Formula  Symmetry  Case  Functional  Remark  Result
tungsten-containing Σ = 3 (110) twist boundary in body-centred cubic Mo  -  sitting substitutionally on Mo positions, solute excess counted as 2.37 solute atoms per nm²  DFT-r2SCAN  the solute's site lies off the boundary plane  shortest tungsten-molybdenum distance 2.71 Å; net atomic charge of the W solute from Bader analysis -0.14 e; expansion normal to the boundary relative to the clean boundary 0.00 Å
gaseous Nb(SH)2⁺  -  cation of: bis(sulfanyl)niobium  ωB97M-V//ωB97X-D3(BJ)  -  ground-state multiplicity 3
amorphous indium gallium zinc oxide with an atomic ratio of In:Ga:Zn = 2:2:1  -  O atom (bonded to 2 Ga and 2 Zn at 1.92 to 2.13 Å), defect-free, melt-quenched sample 6  DFT-r2SCAN  such values missed their lab check; a learned potential made the glass  ¹⁷O quadrupole coupling constant (C_Q) -3.30 MHz; asymmetry η<sub>Q</sub> of the quadrupole coupling tensor 0.76
α-cristobalite SiO<sub>2</sub>(101) surface with 4.9 single silanol groups per nm²  -  band of the Zr-O stretch of O bonded to Hf and Zr (mixed with the skeletal bend at Hf bonded to five O; skeletal bend at Zr bonded to three Cl and two O; one mode per cell) at the reacting site after the step Hf-O-H* + ZrCl4 → Hf-O-ZrCl3* + HCl (earlier: HfCl4 binds at O-H and loses Cl as HCl, then H2O replaces the grafted group's Cl with OH, releasing HCl (three times)), in-plane cell area of 1.6 nm²  DFT-PBEsol  not checked against measurements; the product may have lower forms; less sure, as it couples to atoms that were held  absolute IR intensity A per cell (E-field perpendicular to the surface) 13 km/mol
N_O defect in a-In-Ga-Zn-O with a cation ratio of In:Ga:Zn = 3:2:1  -  net charge 0, bond distances: N-Ga 1.92 Å, N-In 2.14/2.16 Å  DFT-r2SCAN  a learned potential made the glass  net charge on that N (Bader partitioning) -1.13 e
gaseous MoO(Me-amd)  -  name: (N,N'-dimethylacetamidinato)oxomolybdenum  ωB97M-V//ωB97X-D3(BJ)  not checked against measurements; spin-contaminated  EA (vertical) 0.21 eV
the reaction cyclo[CH2CH2CH2CH2CHCH]* → cyclo[CH2CH2CH2CHCHCH]* + H* on Ru(10-15)  -  -  RPBE//rev-vdW-DF2  not checked against measurements  reaction energy at infinite separation of the adsorbed species -0.50 eV
elementary step CH<sub>2</sub>CCHCCH* → CH<sub>2</sub>CCHC* + CH* on θ-CuAl<sub>2</sub>(001) with Al termination  -  -  RPBE//rev-vdW-DF2  not checked against measurements; the surface itself rearranges  reaction energy at infinite separation of the adsorbed species -0.27 eV
aqueous half-reaction [Cu(C2H3N3)(H2O)5]²⁺ + e⁻ ⇌ [Cu(C2H3N3)(H2O)2]⁺ + 3 H2O  -  ligand, in any protonation state: 1,2,4-triazole  r2SCAN-D4/SMD//B3LYP-D4 with 12 explicit outer waters  the method's mean absolute error on like measurements is 0.30 V; a structure keeps a stray imaginary mode  standard potential E° vs. SHE 0.19 V
pristine iridium (111) substrate  -  surface Ir atom (bonded to H and 9 Ir; 0.1 Å above the adsorbate-free surface's top heavy atom) beside the adsorbed product of the step Pt(MeCp)Me3 → C9H15Pt* + H* (Pt(MeCp)Me3 dissociates at a C-H bond of the ring's methyl), at a coverage of 0.98/nm²  RPBE ΔSCF on r2SCAN+rVV10 geometries  its lab check passed, but had no case like this; the product may have lower forms  Ir 4f7/2 core-electron binding energy (CEBE) from E<sub>F</sub> on a scale anchored to one measured line 60.58 eV; ΔE<sub>B</sub>(Ir 4f7/2) relative to the substrate line -0.23 eV
clean RuAl(110)  -  Si atom (bonded to 3 H and N) of intact adsorbed SiH3(NiPr2), at a coverage of 1.00/nm²  RPBE ΔSCF on r2SCAN+rVV10 geometries  its lab check passed, but had no case like this; at best metastable, as a reacted form is lower; the hole is probably overscreened in this small cell; a charge-transfer final state, so the main line may lie higher  Si 2p3/2 core-electron binding energy (CEBE) from E<sub>F</sub> on a scale anchored to one measured line 101.14 eV
CsCl-type ScPd  -  r2SCAN lattice parameters and atomic positions  LAK + Boltzmann transport with a constant relaxation time  the same calculation in r2SCAN missed its lab check on Hall coefficients for a constant mean free path  low-field ordinary Hall constant at 295 K (positive if hole-like) -0.307 ×10⁻¹⁰ m³/C
cubic SrTiO<sub>3</sub>  Pm-3m, #221  Co substituting for Ti (CoTi)  DD-RSH-CAM  -  distance between Co and its nearest neighbor O in the -1 charge state 1.95 Å; off-center distance of the Co dopant, charge state -1 0.00 Å; distance between Co and its nearest neighbor O in the -2 charge state 2.06 Å; off-center distance of the Co dopant, charge state -2 0.00 Å; distance between Co and its nearest neighbor O in the -3 charge state 2.05 Å; off-center distance of the Co dopant, charge state -3 0.00 Å
otherwise H-saturated Si(001)(2×1) containing rebonded SB steps  -  reaction SiHCl3(g) → SiHCl2* + Cl* (dissociative adsorption) at the two atoms of the upper terrace's last dimer (bare Si and bare Si), A = 4.73 nm² per surface cell  rev-vdW-DF2//r2SCAN+rVV10  r2SCAN+rVV10 missed its lab check on barriers; a bare dimer is flat rather than buckled in some state  activation energy from the adsorbed state 0.20 eV; saddle-point energy relative to the separated reactants -0.12 eV; backward reaction barrier 2.09 eV; effective energy barrier (largest climb from any state to any later state on the path) 0.20 eV
clean Si0.75Ge0.25(001)-2×1  -  band of the bend of SiH bonded to Ge and two Si (2 modes per cell) at the reacting site after the step SiH2Cl2(g) → SiHCl2* + H* (at the two atoms of one dimer (bare Si and bare Si)), in-plane cell area of 2.4 nm²  r2SCAN+rVV10  the product may have lower forms  intensity-weighted band centre (harmonic) 614 1/cm; harmonic vibrational frequency upon H-to-D isotopic substitution 463 1/cm
α-Al<sub>2</sub>O<sub>3</sub>  R-3c, #167  Ca substituting for Al (CaAl), M<sub>tot</sub> = 2 μ_B at q = +1, M<sub>tot</sub> = 1 μ_B at q = 0  DD-r2SCAN  such values missed their lab check  classical (Franck-Condon) emission energy for radiative electron capture at charge +1 6.64 eV; vertical optical ionization energy, electron to the conduction band, initial charge state 0 9.98 eV; E<sub>em</sub> for hole capture at q = 0 (vertical, if radiative) 0.17 eV; optical ionization energy (vertical) for hole detrapping from charge +1 3.51 eV
melt-quenched amorphous InGaZnO<sub>4</sub> (quench rate 3 K/ps)  -  H atom (neighbours Ga at 1.71 Å (which has 4 O), Zn at 1.82 Å (4 O), Zn at 1.89 Å (4 O); nearest O at 2.52 and 2.56 Å) at an O vacancy holding one H (charge +1; as H on metal; the missing O was bonded to 1 In, 1 Ga and 2 Zn; nearest metals Zn at 1.7 Å, Zn at 1.8 Å, Ga at 2.1 Å, In at 3.0 Å and Zn at 3.2 Å)  LAK on r2SCAN geometries  such values missed their lab check, which had only other elements; a learned potential made the glass; includes a lasting rearrangement of the glass  ²H quadrupolar coupling constant (C_Q) 0.057 MHz; asymmetry η<sub>Q</sub> of the quadrupole coupling tensor 0.65
one Ni atom replacing one Si atom 5.1 Å under the Si-terminated (011) face of PtSi  -  crystal axes b, a, c in order of increasing length  rev-vdW-DF2  this method missed its lab check on pure metals  substitutional formation energy referenced to ferromagnetic solid Ni and to solid Si 0.96 eV
β-Si<sub>3</sub>N<sub>4</sub>  -  Zn at an interstitial site (Zn<sub>i</sub>), +2 charge state, 1 × 10²⁰ defects per cm³, excluding scattering by free carriers, isotropic average  r2SCAN + T-matrix and Boltzmann transport  this method missed its lab check on dopants that give free carriers; the defect's scattering is probably a little low; this method makes the pure crystal's conductivity far too high; a defect's relative effect may be much too large; rough, as an atom is too loosely held to be harmonic  reduction in lattice thermal conductivity at 300 K 36 %
polar orthorhombic (Pca21) ZrO2 with Y on 3.12% of the cation sites, Sc on 3.12% of the cation sites and compensating vacancies on 1.56% of the O sites  -  stress-free, one quasi-random Zr30YScO63 cell, uniform polarization reversal with oxygen crossing the cation planes, through Pbcm  HSE06 on r2SCAN+rVV10 geometries  -  theoretical VBM–CBM gap (at the transition state) 4.8 eV
HfO<sub>2</sub>(001) (monoclinic, aminated, 3.8 bridging NH<sub>2</sub> + 3.8 bridging OH per nm²)  -  C atom (in C5H7O2; bonded to 3 H and C; one of 2 alike) of reacted acetylacetone (enol) (split into C5H7O2 (on Hf) and H (on N)), at a coverage of 0.95/nm²  r2SCAN+rVV10  the surface is metastable, as it has a lower form; other products may be lower  C–H bond length 1.09 Å; d_C-C 1.50 Å; height h above the top non-H atom of the adsorbate-free slab 1.9 Å
gaseous GaMe(O2CH)  -  name: (formato)(methyl)gallium  binary-encounter-Bethe (BEB) theory on Hartree-Fock orbitals with an ωB97M-V threshold  not checked against measurements  50 eV total electron ionisation (EI) cross-section 9.09 Å²; 70 eV total electron ionisation (EI) cross-section 9.97 Å²; 100 eV total electron ionisation (EI) cross-section 10.0 Å²; 200 eV total electron ionisation (EI) cross-section 8.45 Å²; 500 eV total electron ionisation (EI) cross-section 5.32 Å²; 1000 eV total electron ionisation (EI) cross-section 3.35 Å²
zinc-blende SiGe  F-43m  interstitial H, an ordered alloy, in its lowest form at each charge  DFT-HSE06  not checked against measurements  lowest principal value of the elastic dipole tensor for q = +1, E<sub>F</sub> = E<sub>VBM</sub> (positive = expansive) 4.3 eV; intermediate principal value of the elastic dipole tensor (positive = expansive) for charge state +1, Fermi level at the VBM 4.3 eV; highest principal component of the elastic dipole tensor, P<sub>max</sub> (charge state +1, Fermi level at the valence band maximum, positive for expansion of the host) 8.8 eV
tetragonal perovskite BaTiO<sub>3</sub>  -  N substituting for O (NO), Wyckoff 2c, CN = 2 (Ti), d<sub>avg</sub> = 1.99 Å  DD-RSH-CAM  the perfect host is probably unstable at 0 K; this method missed its lab check  transition level (2+/-) above E<sub>v</sub> 2.16 eV; transition level (2+/-) below E<sub>c</sub> 2.20 eV
C_3≡Si• defect near the interface of SiO<sub>2</sub> on the polar faces of 4H-SiC  -  0.8 Å into the 4H-SiC from interface 1, the Si face, (0001), of 4H-SiC against SiO2, total charge 0, reaction: Si• + HF → Si-F + H  RPBE  one path at one site in one model; the released atom ends up bonded, not free; not checked against measurements  energy of reaction (final minus initial state) -1.17 eV
4H-SiC  -  F at an interstitial site (F<sub>i</sub>), 4H polytype, -1 charge state, defect concentration 1×10²⁰ cm⁻³, free-carrier scattering neglected  HSE06 (partly with r2SCAN force constants) + T-matrix and Boltzmann transport  the same calculation in r2SCAN missed its lab check on dopants that give free carriers; the defect's scattering is probably a little low; from a small supercell, whose images affect the defect strongly  average phonon-defect scattering rate at 2 THz 0.13 ns⁻¹; average phonon-defect scattering rate at 3 THz 0.64 ns⁻¹; average phonon-defect scattering rate at 4 THz 2.0 ns⁻¹; average phonon-defect scattering rate at 6 THz 12 ns⁻¹; average phonon-defect scattering rate at 8 THz 45 ns⁻¹; average phonon-defect scattering rate at 12 THz 63 ns⁻¹
hydrogen interstitial defect in amorphous In-Ga-Zn oxide of metal composition In:Ga:Zn = 3:1:2  -  charge state -1, H forms a hydroxyl on an O with one Zn (2.00 Å) and two In neighbours (2.15, 2.46 Å), nearest other O 1.75 Å from H  DFT-r2SCAN  a learned potential made the glass; this method's wavenumbers just missed their lab check  O-H stretching frequency in the harmonic approximation 3308 1/cm; length of the O–H bond 0.983 Å; net charge on H by Bader partitioning 0.60 e
m-ZrO<sub>2</sub>  -  Sn–vacancy pair moving on the Zr sublattice, path: the lowest for long-range travel along one line, charge -4  DFT-HSE06  a rival form or path lies close; not checked against measurements  migration volume ΔV<sub>m</sub> = ∂E<sub>m</sub>/∂P -0.9 Å^3; slope of migration energy vs. tensile biaxial strain in the (001) plane -75 meV/%; change in migration barrier per unit tensile strain, uniaxial stress along [100] 8 meV/%
Σ3 (110) twist grain boundary in fcc Al  -  -  LAK + Landauer transport  the same calculation in r2SCAN missed its lab check  area-specific resistance 0.419 fΩ m²; mean electron reflection probability 35.9 %; ballistic Landauer conductance per unit area 0.8569 ×10¹⁵ S/m²
isolated neutral Li–Sr atom pair  -  energies in the center-of-mass system, collision at zero impact parameter, lowest state found  scalar-relativistic CCSD(T)  not checked against measurements  distance of closest approach at 3000 eV 0.1744 Å
the reaction Ta(NH2)Cl* → Ta(NH2)* + Cl* on N-terminated ε-TaN(10-11)  -  -  optB88-vdW//rev-vdW-DF2  this method puts whole depositions too far uphill  reaction energy at infinite separation of the adsorbed species 0.23 eV
gaseous LaCl2(NHMe)  -  name: dichloro(methylamido)lanthanum  r2SCAN-D4//ωB97X-D3(BJ)  not checked against measurements  vertical ionization energy 8.65 eV; first adiabatic ionization energy 7.79 eV; EA (vertical) 0.91 eV; electron affinity E(optimized neutral) − E(optimized anion) 0.96 eV; E(neutral) − E(anion) at the anion's equilibrium geometry 1.07 eV